First-principles data

HSE06 on r²SCAN geometries predicts that a Zn atom (bonded to 4 O; 3.58 Å from the defect) at an O vacancy (charge +2; the missing O was bonded to 2 In, 1 Ga and 1 Zn; nearest metals Ga at 2.2 Å, Zn at 2.4 Å, In at 2.4 Å, In at 3.0 Å and Zn at 3.4 Å) in InGaZnO4 in the amorphous phase (remark: such values missed their lab check; a learned potential made the glass) has a ⁶⁷Zn C_Q of -20.1 MHz.